AlAuZr (F$\bar{4}$3m, no. 216) / EAM (force field) (remark: without LO-TO splitting) / maximum zone-center phonon frequency (no LO-TO splitting) 182 cm-1
BaPbF2Br2 (P4mm) / DFT-r2SCAN (remark: without LO-TO splitting) / maximum zone-center phonon frequency (no LO-TO splitting) 268 cm-1